| Crystal | System | Method | Remark | Lowest segregation energy, referenced to a substitutional site in bulk RhAl (negative values favour segregation) [eV] |
|---|---|---|---|---|
| Si substituting for Al at the Σ3 (112)[1-10] symmetric tilt grain boundary in CsCl-type RhAl | one solute atom per 0.87 nm² | DFT-r2SCAN | not checked against measurements | -0.36 |